Computed values

Calculations on tetragonal TiCrH3 (space group #129) with r2SCAN yield a theoretical density of 4.45 g cm⁻³, a cohesive energy of 3.33 eV/atom and a DOS at the Fermi level of 0.243 per eV per atom. Calculations on tetragonal SrSb2Te (space group #123) with PBEsol yield a theoretical density of 6.65 g cm⁻³ and a DOS at the Fermi level of 0.58 per eV per atom. With r2SCAN, we obtain for hexagonal MgB (space group #194) a theoretical density of 2.31 g cm⁻³, a cohesive energy of 4.08 eV/atom and a DOS at the Fermi level of 0.228 per eV per atom. With PBEsol, we obtain for orthorhombic Sc3Si3H2 (space group #63) a theoretical density of 3.44 g cm⁻³ and a DOS at the Fermi level of 0.33 per eV per atom. Calculations on tetragonal Cs2AgCl4 (space group #139) with r2SCAN+rVV10 yield an atomic volume of 31 Å³/atom. With derived from strained cells' stresses (r2SCAN+rVV10), we obtain for rhombohedral RbScTe2 (space group #166) a compressional wave speed c_L of 3.6 km/s. With PBE, we obtain for hexagonal TaWSi (space group #189) a ΔH_f of -0.4 eV/atom. With PBEsol, we obtain for hexagonal PrRh3B2 (space group #191) a theoretical density of 9.83 g cm⁻³ and a DOS at the Fermi level of 0.55 per eV per atom.